Calculations on a free-standing (001) film of 6 cation layers cut from polar orthorhombic (Pca21) HfO2 (polar axis c, in-plane lattice relaxed, with areas as cut, bare, faces named by its polarization as cut) with r²SCAN+rVV10 (remark: not checked against measurements; the film left that phase as it relaxed, and what it became depends on the search) yield a layer-averaged bond length for cation layer 1 (layer 1 at the positive polar face) of 2.045 Å, a layer-averaged bond length for cation layer 2 (layer 1 at the positive polar face) of 2.103 Å, a layer-averaged bond length for cation layer 3 (layer 1 at the positive polar face) of 2.107 Å, a layer-averaged bond length for cation layer 4 (layer 1 at the positive polar face) of 2.107 Å, a layer-averaged bond length for cation layer 5 (layer 1 at the positive polar face) of 2.103 Å and a layer-averaged bond length for cation layer 6 (layer 1 at the positive polar face) of 2.045 Å.